compound & symmetry & theory & result \\
\hline
GaAl$_{4}$N$_{2}$Sb$_{3}$ & I$\bar{4}$m2 & r²SCAN & density of states within about 0.2 eV of the Fermi energy 0.350 states/eV per atom \\
Sn$_{2}$HfS$_{3}$Se$_{3}$ & P3m1 & HSE06+D3(BJ) & computed lowest direct bandgap 1.939 eV; hole conductivity effective mass (directional harmonic mean) 0.438 m0; arithmetic mean of the Voigt and Reuss shear moduli 27.58 GPa; E$_{Hill}$ 68.02 GPa; C11 137.0 GPa; C12 32.85 GPa \\